{"formula": "MoAlGe (101) surface", "sg": "F222", "xc": "r2SCAN", "work function [eV]": 4.66}
{"formula": "Li2TiSiO5", "sg": "P4/nmm", "case": "(001) surface", "xc": "r2SCAN+rVV10", "electron affinity (semilocal DFT) [eV]": 1.68, "semilocal ionization energy [eV]": 5.53}
{"formula": "BiRuO₅", "sg": "P1", "xc": "r2SCAN+rVV10", "E_exf per unit area [meV/Å²]": 16.5, "exfoliation energy excluding the vdW contribution [meV/Å²]": 3.98}
{"formula": "MnZr₇Mo₈O₃₂", "sg": "P1", "xc": "HSE06", "calculated band gap [eV]": 1.52}
{"formula": "PtSc₇W₁₂O₄₈", "sg": "P1", "xc": "r2SCAN", "atomic volume [Å³/atom]": 18.2}
{"formula": "Pd₂F₅", "sg": "P1̄", "xc": "r2SCAN", "atomic volume [Å³/atom]": 13.3}
{"formula": "Cr₃MnGa₂", "sg": "P4mm", "xc": "r2SCAN", "Wulff shape elongation": 1.09, "flatness of the minimum-surface-energy crystal shape": 1, "Wulff area fraction of the main facet family [%]": 47, "weighted surface energy of the Wulff shape [J/m²]": 1.454, "formation energy E_f of 5 nm NPs [eV atom⁻¹]": 0.079, "sphericity Ψ of the equilibrium particle shape": 0.91}
{"formula": "RuGa₂", "sg": "Fddd", "xc": "r2SCAN", "magnetic moment per atom [μB per atom]": 0.00}
{"formula": "Tl₂ZrTe₃", "sg": "P2₁/m", "xc": "HSE06", "calculated direct band gap [eV]": 0.39, "calculated electronic band gap Eg with SOC included [eV]": 0.18}
{"formula": "CdInPSe", "sg": "R3m", "xc": "r2SCAN+rVV10", "mass per unit volume [g/cm^3]": 5.22, "energy relative to the most stable decomposition products [meV per atom]": 18, "crystal binding energy relative to isolated atoms [eV atom⁻¹]": 3.08}
{"formula": "Be₂SeS", "sg": "P4̄m2", "xc": "r2SCAN+rVV10", "formation energy from the elements [eV atom⁻¹]": -1.07}
{"formula": "Ir3Ge7-type trimolybdenum heptaantimonide (110) surface", "xc": "r2SCAN", "surface energy γ [J/m²]": 0.99}